Simulation summary

caesium tantalate (space group P2₁/c); r²SCAN+rVV10; ρ 6.47 g/cm³; energy above the convex hull of competing phases 6 meV per atom; cohesive energy of the solid 6.42 eV atom⁻¹
BrHfIN₂Zr (space group P2₁/m); r²SCAN; ρ 6.70 g/cm³; energy above the convex hull of competing phases 24 meV per atom; cohesive energy of the solid 5.80 eV atom⁻¹